Calculated properties

Within HISS, O vacancy in the vicinity of the a-SiO<sub>2</sub>/a-HfO<sub>2</sub> interface (model no. 2) (0.6 Å into the amorphous SiO2 from interface 1, total charge 0, reaction: the O vacancy + H2 → 2 H on its cations) (remark: one path at one site in one model; the bonds that change differ from those named; not checked against measurements) is found to have an energy of the initial state with respect to the neutral site plus free H<sub>2</sub> of 0.34 eV, an energy of the transition state with respect to the neutral site plus free H<sub>2</sub> of 2.67 eV and an energy of the final state with respect to the neutral site plus free H<sub>2</sub> of -0.13 eV.